With HSE06, we obtain for BaMg [P4/mmm] a density of states within about 0.2 eV of the Fermi energy of 0.702 states/eV per atom and a mean Fermi velocity ⟨v_F⟩ of 6.019 10⁵ m/s. With r2SCAN+SOC, we obtain for the alpha-Np(001) surface (t_film = 5.9 Å) a density of states within about 0.2 eV of the Fermi energy of 2.920 states/eV per atom.